r2SCAN+rVV10 predicts that I3Tl (space group No. 12) (remark: without LO-TO splitting) has a maximum zone-center phonon frequency (no LO-TO splitting) of 124 cm⁻¹.
r2SCAN+D4 predicts that GaS (space group No. 12) (remark: without LO-TO splitting) has a maximum zone-center phonon frequency (no LO-TO splitting) of 366 cm⁻¹. In the lab, GaS (β, P63/mmc) shows a highest zone-centre phonon of 359.9 cm⁻¹ (298 K, A1g mode, Raman).
r2SCAN meta-GGA predicts that YCI (space group C2/m) has a smallest principal plasma frequency ħω_p of 0.58 eV, a solar absorptance of a flat surface of 61 %, a −Re(ε)/Im(ε) at a wavelength of 633 nm of 0.00, a power reflection coefficient at 633 nm of 32 % and a light transmittance τv of a layer of thickness 10 nm under daylight illumination of 87 %.
HSE06 hybrid DFT predicts that F4NaTl (space group No. 141) has a calculated lowest direct bandgap of 4.09 eV.